{"compound": "a-InGaZnO4 at a low density of 4.75 g/cm³", "system": "O atom (neighbours Ga at 1.85 Å (which has 4 O), Ga at 1.89 Å (4 O), Zn at 1.91 Å (3 O)), defect-free quenched configuration #2, spectral broadening 1 eV, measured ZnO peak used as the energy calibration standard", "method": "r2SCAN with a full core hole", "remark": "such values missed their lab check; a learned potential made the glass", "onset of the O K-edge absorption (where the cross-section reaches 0.25 Mb) [eV]": 532.93, "centroid of the O K-edge absorption (over 528 to 548 eV) [eV]": 538.39, "peak energy of the O K-edge absorption (1st of 2 peaks) [eV]": 534.4, "peak energy of the O K-edge absorption (2nd of 2 peaks) [eV]": 541.1}
{"compound": "diffusion of the O vacancy along the (110) twin boundary in monoclinic ZrO2", "system": "Q = +2", "method": "DD-PBE0", "remark": "not checked against measurements; no finite-size charge correction; the two grains differ in potential", "migration barrier (along [001]) [eV]": 0.79, "migration barrier (in the plane, perpendicular to [001]) [eV]": 0.92, "migration barrier in the easiest direction minus the bulk's [eV]": 0.05}
{"compound": "a free-standing (101) film of 3 cation layers cut from polar orthorhombic (Pca21) Hf0.5Zr0.5O2", "system": "polar axis c, Hf and Zr in alternate planes, bare, faces named by its polarization as cut", "method": "one-shot HSE06 on r2SCAN+rVV10 orbitals and geometries", "remark": "not checked against measurements; the film left that phase as it relaxed, and what it became depends on the search", "excess energy per surface area (mean of both faces, relative to the crystal) [J/m²]": 1.505, "energy relative to the bulk monoclinic (P21/c) phase [meV per cation]": 1218.4}
{"compound": "CuAu-I ordered In0.5Ga0.5As", "system": "interstitial Li atom, ordered phase of the alloy, lowest-energy point on the hopping path", "method": "r2SCAN meta-GGA", "remark": "a rival form or path lies close; not checked against measurements", "lowest principal value of the elastic dipole (positive if it expands the crystal) (charge +1, Fermi level at the valence band top) [eV]": 2.8, "middle principal value of the elastic dipole (positive if it expands the crystal) (charge +1, Fermi level at the valence band top) [eV]": 4.8, "highest principal value of the elastic dipole (positive if it expands the crystal) (charge +1, Fermi level at the valence band top) [eV]": 4.8}
{"compound": "Σ5 (001) coincidence-site-lattice twist boundary decorated with silicon in body-centred cubic molybdenum", "system": "substituted for Mo, areal solute concentration 1.01 atoms/nm²", "method": "r2SCAN meta-GGA", "shortest Si-Mo distance [Å]": 2.52, "Bader charge of the Si solute [e]": -0.60, "expansion normal to the boundary, relative to the clean one [Å]": -0.01}
{"compound": "bare Si(100), with buckled dimers (p(2×2)) versus dried amorphous SiO2, with strained, exposed Si and 1.4 free OH per nm²", "system": "initial uptake of (tert-butyl)phosphine with no inhibitor, precursor pressure at the surface 10 Pa", "method": "transition-state theory on optB88-vdW//r2SCAN+rVV10 (no better than guessing on published processes)", "remark": "r2SCAN+rVV10 missed its lab check on sticking probabilities; first steps on ideal surfaces, not a film's selectivity; one patch of a glass that a learned potential made; the limits are for a further step that takes 1 s or no time; the slab has a lower form; this approach missed its lab check on selectivity; uptake on bare Si may be too low", "lower limit of log10 of the uptake rate on bare Si over that on dried SiO2 (400 °C)": -0.6, "lower limit of log10 of the uptake rate on bare Si over that on dried SiO2 (500 °C)": -1.4, "lower limit of log10 of the uptake rate on bare Si over that on dried SiO2 (600 °C)": -1.2, "upper limit of log10 of the uptake rate on bare Si over that on dried SiO2 (400 °C)": 7.6, "upper limit of log10 of the uptake rate on bare Si over that on dried SiO2 (500 °C)": 8.8, "upper limit of log10 of the uptake rate on bare Si over that on dried SiO2 (600 °C)": 9.7}
{"compound": "wurtzite GaN", "space_group": "P63mc", "system": "Ca on Ga's site next to Li on Ga's site, charge -2, Cs symmetry, local vibrational mode: the 3rd highest of 5 found about its light atoms, in a phonon gap", "method": "r2SCAN meta-GGA", "remark": "the defect has a further local mode, which wasn't calculated; further local modes may be missing", "share of the mode's kinetic energy (on the defect's Li)": 0.24, "share of the mode's kinetic energy (on an N 1.99 Å from the defect's Li, the higher in share of 2 such)": 0.16, "share of the mode's kinetic energy (on an N 2.02 Å from the defect's Li)": 0.12, "share of the mode's kinetic energy (on an N 2.04 Å from the defect's Li)": 0.07, "share of the mode's kinetic energy (on a nearby Ca)": 0.07, "share of the mode's kinetic energy (on an N 1.99 Å from the defect's Li, the lower in share of 2 such)": 0.07}
{"compound": "pseudomorphic Nb/Ir(110)", "method": "RPBE", "remark": "the same calculation in r2SCAN+rVV10 missed its lab check on wetting", "energy per atom to add monolayer 1 from the unstrained bulk metal (negative if it wets) [eV]": -0.98, "energy per atom to add monolayer 2 from the unstrained bulk metal [eV]": 0.33, "energy per atom to add monolayer 3 from the unstrained bulk metal [eV]": 0.17, "change in surface energy from the first monolayer, against the bulk metal [J/m²]": -1.46, "binding energy per atom of the first monolayer against free atoms (positive if bound) [eV]": 7.36, "energy per atom to bury the first monolayer under the substrate's top layer [eV]": -0.51}